[G0W0 from r2SCAN] B2Li3O6Y [P2_1/c]: least direct gap by G0W0 from r2SCAN = 8.17 eV, excess of the least direct gap over the band gap by G0W0 from r2SCAN = 0.31 eV
[G0W0 from r2SCAN] IrPS [Pmn2_1], start: r²SCAN: least direct gap by G0W0 from r2SCAN = 2.29 eV, excess of the least direct gap over the band gap by G0W0 from r2SCAN = 0.42 eV
[G0W0 from r2SCAN] Ca5(BO3)3F [Cm]: least direct gap by G0W0 from r2SCAN = 7.32 eV, excess of the least direct gap over the band gap by G0W0 from r2SCAN = 0.00 eV
[G0W0 from r2SCAN] HO3RbTi [Pm]: least direct gap by G0W0 from r2SCAN = 6.09 eV, excess of the least direct gap over the band gap by G0W0 from r2SCAN = 0.00 eV
[G0W0 from r2SCAN] As4BaBe4Ca [P-3m1]: least direct gap by G0W0 from r2SCAN = 1.39 eV, excess of the least direct gap over the band gap by G0W0 from r2SCAN = 0.60 eV